Calculated properties

[RPBE on r²SCAN geometries] Si_W substitutional defect in amorphous W₅₀Si₂₀N₃₀, mean over sites (remark: not checked against measurements; a learned potential made the glass; some hops differ from the host atom's; some hops don't start from their lowest state; only 2 sites gave a value; sites were chosen for an easy hop of the host's atom): binding energy of the solute–V_W pair at neighbouring sites (positive = bound) = 0.18 eV, vacancy-mechanism activation energy referenced to W self-diffusion, ΔEm − Eb with Eb positive for attraction = -0.98 eV